DFT results

- H2O adsorbate on Ru(0001) with a preadsorbed chd density of 1.9 nm⁻², 1.59 nm² cell, chd: 1,3-cyclohexadiene: RPBE//rev-vdW-DF2 (remark: the same calculation in rev-vdW-DF2 missed its lab check on clean surfaces; the clean surface's cell may differ in width) weakening of adsorption relative to the clean surface (positive if weaker) 0.16 eV
- orthorhombic molybdenum mononitride (space group Pnma, orthorhombic), diffusion of interstitial Cl, host N pushed off its site and replaced by Cl in the relaxed initial state: r2SCAN+rVV10 on rescaled r2SCAN geometries (remark: not checked against measurements; the small cell strains the interstitial, raising its energy; the small cell strains the saddle, raising its energy; an unconverged hop may be higher; a lower path may have been missed) diffusion barrier along [010] without ZPE correction 5.01 eV, diffusion barrier along [010] with r2SCAN zero-point correction 5.00 eV
- amorphous ZrO2 on an amorphous Al2O3 substrate, O atom (bonded to 4 Al at 1.75 to 2.22 Å; 3.0 Å from the defect's centre; 2.2 Å into the amorphous Al2O3 from the interface) at an O vacancy (charge +2; 3.0 Å into the amorphous Al2O3 from the interface) in a stack: PBEsol ΔSCF on HSE06 geometries (remark: atoms' shifts narrowly missed their lab check; one small model of the interface; includes a wider rearrangement of the stack; includes this model's interface dipole) O 1s BE shift (reference: mean peak position inside the amorphous ZrO2, defect absent) 1.98 eV, O 1s core-level shift in the initial-state approximation, relative to the average for atoms inside the amorphous ZrO2 in the absence of the defect 0.89 eV, core-hole screening part of the oxygen 1s XPS peak shift from the mean position inside the defect-free amorphous ZrO2 layer 1.09 eV
- am-InGaZnO4 with a surface OH concentration of 6.9 per nm², Si atom (in Cl2HOSi; bonded to O and 2 Cl, and to O of the surface) of the adsorbed product of the step O-SiCl3* + H2O → O-SiCl2(OH)* + HCl (earlier: SiCl4 binds at O-H and loses Cl as HCl), at a coverage of 0.86/nm²: PBEsol ΔSCF on r2SCAN+rVV10 geometries (remark: not checked against measurements; one small patch, and a learned potential made the glass; the surface is metastable, as it has a lower form; the product may have lower forms) Si 2p3/2 BE shift from Si with 4 bonded Cl neighbors in SiCl4 vapor -2.69 eV
- amorphous InZnO_x (In/Zn = 5/1), O atom (bonded to 4 In; 3.85 Å from the defect) at an O vacancy (charge 0; the missing O was bonded to 2 In and 2 Zn; nearest metals In at 1.6 Å, Zn at 1.9 Å, In at 2.2 Å, Zn at 2.7 Å and In at 3.8 Å): DFT-r2SCAN (remark: not checked against measurements; a learned potential made the glass; it may ionize in a larger cell; with the core hole its sign may differ) initial-state O 1s core-level shift (CLS) from the mean O binding energy in the defect-free film 0.16 eV, defect-induced initial-state shift in the O 1s binding energy of the same atom 0.08 eV
- protonolysis reaction TaF4I(g) + HI(g) → TaF3I2(g) + HF(g): ωB97M-V//ωB97X-D3(BJ) (remark: this method missed its lab check on transition metals' reaction enthalpies) enthalpy change from reactants to products at 298 K 52.3 kJ/mol, ΔG_rxn (100 °C, 1 bar) 54.9 kJ/mol, ΔG_rxn (200 °C, 1 bar) 55.7 kJ/mol, ΔG_rxn (300 °C, 1 bar) 56.6 kJ/mol, ΔG_rxn (400 °C, 1 bar) 57.5 kJ/mol
- dissociation step *Hf(HF)NF2 → *HfNF2 + *HF on the (100) facet of HfN terminated by both Hf and N: harmonic transition-state theory on rev-vdW-DF2 (remark: this method missed its lab check on barriers; a reactant or product has no intact minimum) log10(k1/s⁻¹), forward step, T = 200 °C 6.7, log10(k1/s⁻¹), forward step, T = 300 °C 7.8, log10(k1/s⁻¹), forward step, T = 400 °C 8.5
- clean InP(110), band of the antisymmetric Hf-Cl stretch of Cl bonded to Hf and In (one mode per cell) at the reacting site after the step HfCl4 → HfCl3* + Cl*, 1.5 nm² supercell: r2SCAN+rVV10 (remark: noisy force constants; the product may have lower forms) Cartesian IFC between the bonded atoms in the bond direction 13.2 eV/Å²
- adsorbed SiH3SiH2 on iPr-dad-precovered (0.6 nm⁻²) Ni/Si-terminated NiSi(111), 1.54 nm² cell, iPr-dad: 1,4-diisopropyl-1,4-diazabutadiene: rev-vdW-DF2 shortest Si_ads–Si_surf distance 2.36 Å, adsorbate Si–H bond length 1.50 Å, intra-adsorbate Si–Si bond length 2.35 Å
- rutile germanium dioxide (space group P4_2/mnm, tetragonal), Os dopant on a Ge site (OsGe), spin-polarized, total moment 3 μB at charge state +1 and 2 μB at charge state 0: DFT-r2SCAN (remark: the spin is unsure; this method missed its lab check) (+1/0) thermodynamic transition level above the valence band edge 0.96 eV, (+1/0) thermodynamic transition level below the conduction band edge 1.54 eV
- Si2N2O with an amorphous structure, reaction Si-N + CH3OH → Si-OCH3 + H-N of one molecule with one Si-N bond, avg. over 3 typical bond sites: r2SCAN+rVV10 (remark: barely checked against measurements; a learned potential made the glass; probably about 0.2 eV too low, to judge by coupled cluster on molecules; at some sites the attacked bond doesn't fully break; at some sites it includes the molecule's move from another atom, where it may react more easily) Ea (from the molecule's lowest state next to the bond) 1.97 eV
- third transition state in the aqueous cleavage of the Ti-O bond of Ti(OH)3-OTi(OH)3 (a cluster model of TiO2) by two HF, 3 further explicit waters, etchant at 1 mol/L, its parts already together, a path on which the metal first binds the new group; at this point: Ti-O breaks: ωB97M-V/SMD//B3LYP-D4 Ti(central)–O(leaving) Wiberg index 0.06, intrinsic atomic orbital (IAO) charge on the Ti center 1.46 e, IAO partial charge of the leaving oxygen atom -0.70 e
- dissociation of adsorbed CHCHCH into CHCHC* and H* on Al-terminated NiAl(100): harmonic transition-state theory on RPBE//rev-vdW-DF2 log10(k1/s⁻¹), forward step, T = 200 °C -7.4, log10(k1/s⁻¹), forward step, T = 300 °C -3.8, log10(k1/s⁻¹), forward step, T = 400 °C -1.3, log10 of the reverse rate constant in s⁻¹ at 300 °C, per site at unit coverages 4.8
- alpha-quartz silica (space group P3_221, trigonal), Ga-Sn pair (GaSi–SnSi), charge 0, spin 1/2, about C1 symmetry, nucleus: Sn with 4 O at 1.89 to 2.00 Å, part of the defect, 2.0 Å from the atom with the most spin: DFT-HSE06 (remark: the isotropic part lacks core polarization) smallest-magnitude ¹¹⁹Sn A-tensor principal component 326 MHz, ¹¹⁹Sn hyperfine A-tensor eigenvalue with the second-largest absolute value 328 MHz, tin-119 hyperfine tensor eigenvalue with the largest absolute value 362 MHz
- amorphous InGaO_x (In/Ga = 1/5), O atom (neighbours Ga at 1.93 Å (which has 4 O), Ga at 2.17 Å (6 O), In at 2.21 Å (6 O), In at 2.22 Å (5 O)), undefected host, quenched structure no. 2, broadening width 1 eV, energies corrected to reproduce the experimental peak in ZnO: r2SCAN with a full core hole (remark: not checked against measurements; a learned potential made the glass) peak absorption cross section at the oxygen K edge (1st peak out of 2) 1.17 Mb, O K-edge absorption cross section at the 2nd of 2 peaks 0.86 Mb
- film of HfO2 on SiO2-covered Si(110), O atom (bonded to 3 Hf at 2.00 to 2.20 Å; 2.7 Å from the defect's centre; 4.8 Å into the amorphous HfO2 from the SiO2/HfO2 interface nearest the channel's lower face) at interstitial H (charge -1; 3.7 Å into the amorphous HfO2 from the SiO2/HfO2 interface nearest the channel's lower face) in a stack: HSE06 ΔSCF (remark: atoms' shifts narrowly missed their lab check; one small model of the interface; includes a wider rearrangement of the stack; includes this model's interface dipole) O 1s core-level shift (CLS) referenced to the mean binding energy within the a-SiO2 on the channel's upper side in the absence of the defect -1.63 eV